First-principles data

DFT-PBEsol predicts that P_C (site 3 of 4) in Si2CGe [P3m1, no. 156] (1 in every 12 substituted) (remark: doubtful: it includes the strain energy of another functional's geometry) has a ΔE_sub of -0.51 eV.
DFT-PBEsol gives Sb substituting for Bi (7-fold site) in MnBi2Se4 [P-1] (1 in 8) (remark: not the ground state) a ΔE_sub of 0.28 eV.
DFT (LDA) predicts that In substituting for Ga in a sheet of GaS (1 in 18) (remark: doubtful: it includes the strain energy of another functional's geometry) has a ΔE_sub of 0.39 eV.
r2SCAN+rVV10 predicts that P_O (2-fold site) in Nb2SrPbO6 [Cmmm, no. 65] (1 in every 18 substituted) (remark: doubtful: it includes the strain energy of another functional's geometry) has a ΔE_sub of 4.15 eV.
PET-OMAD-S (machine-learned potential) gives Ga substituting for Si in Ag2ZnSiO4 [Pc] (1 in 4) a ΔE_sub of 4.27 eV.
DFT-PBE gives B_Si in ordered Ge1.5Si1.5N4 [P-6, no. 174] (1 in every 6 substituted) a ΔE_sub of 2.73 eV.
DFT (LDA) predicts that Cd substituting for Zn in PdZnAl4 [I422] (1 in 4) (remark: doubtful: it includes the strain energy of another functional's geometry) has a ΔE_sub of 0.90 eV.
PBE+D4 predicts that P substituting for S in In3GaSe3S [P3m1] (1 in 4) (remark: doubtful: it includes the strain energy of another functional's geometry) has a ΔE_sub of 1.90 eV.
revTPSS predicts that P substituting for O (1-fold site) in CSiO4 [I41md] (1 in 16) (remark: doubtful: it includes the strain energy of another functional's geometry) has a ΔE_sub of 6.45 eV.
DFT-r2SCAN gives vanadium at a substitutional site in Nb (1 in every 32 substituted) (remark: doubtful) a ΔE_sub of 0.21 eV.
DFT-PBEsol gives Mo_Fe in α-Fe (1 in every 32 substituted) (remark: doubtful) a ΔE_sub of 0.08 eV.
MACE-MPA-0 (machine-learned potential) gives Se_Cl in a sheet of ZrNCl (1 in every 8 substituted) a ΔE_sub of 1.78 eV.
DFT-PBEsol predicts that Al substituting for Si (site 1 of 3) in SnSiC2 [P3m1] (1 in 9) has a ΔE_sub of 0.80 eV.
DFT-PBEsol predicts that O_N in TiN (1 in every 16 substituted) has a ΔE_sub of -1.57 eV.
DFT-r2SCAN predicts that Cu_Mg in ordered Mg0.5Zn0.5O [P-4m2, no. 115] (1 in every 8 substituted) (remark: doubtful: it includes the strain energy of another functional's geometry) has a ΔE_sub of 5.05 eV.
vdW-DF-C09 predicts that Hg substituting for Ga in Ga2S2Te [I41md] (1 in 12) (remark: doubtful: it includes the strain energy of another functional's geometry) has a ΔE_sub of 1.81 eV.
DFT-PBE predicts that Se_C in WC-type TaC (1 in every 18 substituted) has a ΔE_sub of 0.21 eV.
r2SCAN+SOC gives Mg_Sc in GaSc2N3 [Cmc21, no. 36] (1 in every 12 substituted) (remark: doubtful: it includes the strain energy of another functional's geometry) a ΔE_sub of 3.43 eV.
SCAN predicts that Nb_Ti in ordered Hf0.75Ti0.25N [Pm-3m, no. 221] (1 in every 4 substituted) (remark: doubtful: it includes the strain energy of another functional's geometry) has a ΔE_sub of 1.69 eV.
PET-OMat-S (machine-learned potential) gives Nb_V in VTa2B6 [R-3m, no. 166] (1 in every 4 substituted) a ΔE_sub of 0.04 eV.
DFT-PBE gives Te_Sb (next to 1 Ga and 3 In) in GaIn2AsSb2 [P3m1, no. 156] (1 in every 8 substituted) (remark: doubtful: it includes the strain energy of another functional's geometry) a ΔE_sub of -0.33 eV.
PET-OMAD-S (machine-learned potential) gives Zn_Al in GaAl2InSc4N8 [P2/m, no. 10] (1 in every 4 substituted) a ΔE_sub of 3.06 eV.
DFT-PBE gives W_Bi in NbBiK2O6 [Fm-3m, no. 225] (1 in every 4 substituted) (remark: doubtful: it includes the strain energy of another functional's geometry) a ΔE_sub of -7.27 eV.
r2SCAN+rVV10 gives As_Te (next to 3 W) in MoWS2Te2 [P3m1, no. 156] (1 in every 8 substituted) (remark: doubtful: it includes the strain energy of another functional's geometry) a ΔE_sub of 0.36 eV.
DFT (LDA) predicts that Zr_Bi (site 2 of 2) in SnBi2PbO6 [R3, no. 146] (1 in every 8 substituted) has a ΔE_sub of -5.37 eV.
DFT-PBE gives Cl_O in rutile IrO2 (1 in every 16 substituted) (remark: doubtful: it includes the strain energy of another functional's geometry) a ΔE_sub of 3.01 eV.
DFT-PBEsol predicts that Si substituting for P in cristobalite-type BPO4 [I-4] (1 in 5) has a ΔE_sub of 1.42 eV.
SevenNet-0 (machine-learned potential) predicts that Mn substituting for Fe (12-fold site) in Fe2As [P4/nmm] (1 in 16) has a ΔE_sub of -0.14 eV.
PET-OMAD-S+D3(BJ) (machine-learned potential) predicts that P_Se in Sn3S5Se [P3m1, no. 156] (1 in every 4 substituted) has a ΔE_sub of 1.79 eV.
optB86b-vdW gives Ga_Al in AlTaTiC [P-3m1, no. 164] (1 in every 8 substituted) (remark: doubtful: it includes the strain energy of another functional's geometry) a ΔE_sub of -0.08 eV.
PET-OMat-S+D3(BJ) (machine-learned potential) gives Se_P (site 1 of 4) in GaIn4P4As [Cm, no. 8] (1 in every 12 substituted) a ΔE_sub of -0.38 eV.
DFT (LDA) gives Bi_Sn (site 1 of 2) in PtSnS4 [P3m1, no. 156] (1 in every 6 substituted) (remark: doubtful: it includes the strain energy of another functional's geometry) a ΔE_sub of 1.27 eV.